Compound & Symmetry & Method & Remark & Result \\
\hline
AsB$_{2}$N & R3m & RPBE & - & near-Fermi-level density of states (DOS, window half-width ≈ 0.2 eV) 0.047 states/eV per atom \\
titanium tungsten germanide TiWGe & P-62m & MS2 & - & near-Fermi-level density of states (DOS, window half-width ≈ 0.2 eV) 0.814 states/eV per atom \\
Cu$_{4}$OS & P-43m & r2SCAN+rVV10 & - & atomic volume 15.7 Å³ per atom \\
lithium niobium bismuth selenide Li$_{2}$NbBiSe$_{6}$ & R-3 & GGA-PBE & doubtful: it includes the strain energy of another functional's geometry & formation enthalpy -0.49 eV/atom \\